Calculated properties

## loss of CH$_{3}$ from surface-bound AlMe2Cp, with both fragments left adsorbed, on Al/Ru-terminated RuAl(110)
r2SCAN+rVV10//rev-vdW-DF2 results
remark: the same calculation in rev-vdW-DF2 missed its lab check; no saddle was found on the path; the slab's lower magnetic state isn't used
peak energy of the proposed reaction pathway with respect to the gaseous reactant: -3.34 eV